DFT results

LaP3O9 [C2221, no. 20] by HSE06 -> magnetization M 0.00 μB/atom
Ru4Ir5 [I4/mmm, no. 139] by r2SCAN -> magnetization M 0.00 μB/atom
Heusler Co2VAl by r2SCAN -> magnetization M 0.50 μB/atom [lab value: saturation moment per atom 0.46 μB (L2_1)]
Hf4Co2In3Ga2 [C2/m, no. 12] by r2SCAN -> magnetization M 0.00 μB/atom
DyHfN2 [R-3m, no. 166] by r2SCAN (remark: 4f moments left out) -> magnetization M 0.00 μB/atom
BaTaS3 [P63/mmc, no. 194] by r²SCAN+rVV10 -> magnetization M 0.00 μB/atom
Ti2IrB2 [Pnnm, no. 58] by r2SCAN -> magnetization M 0.00 μB/atom
corundum-type Ga2O3 by r2SCAN -> magnetization M 0.00 μB/atom
Ti2Sn3O10 [Cmm2, no. 35] by r²SCAN+rVV10 -> magnetization M 0.00 μB/atom
Nb2SnC MAX phase [P63/mmc, no. 194] by r2SCAN -> magnetization M 0.00 μB/atom
MgIn2S4 [Fd-3m] by r2SCAN -> magnetization M 0.00 μB/atom
AgHg2GaSe4 [I-42m, no. 121] by r²SCAN+rVV10 -> magnetization M 0.00 μB/atom